Q: What does r2SCAN meta-GGA give for InBa2O3F in P4/nmm, #129 ((001) in-plane biaxial strain of -1%)?
A: The strain normal to the (001) plane is 0.985 %.